Calculated properties

r2SCAN+rVV10 gives the (301) face of Sc8Te in I4/mmm, no. 139 an E_surf of 1.0 J m-2.
the study of a defect (r2SCAN+rVV10, against HSE06's band edges) gives a substitutional Ag impurity at the Hg site in cinnabar (mercuric sulfide) in P3221, no. 154 a defect formation energy E_f (E_F at midgap, most favorable chemical potentials) of 0.37 eV.
r2SCAN gives the (100) surface of Gd2TiO5 in Pnma (on: cation) a NH3 adsorption energy at a metal or metalloid cation site of -1.16 eV.
r2SCAN gives NbW3Mo2 in Imma (remark: 63% if the elements aren't told apart) a Wulff area fraction of the main facet family of 39 %.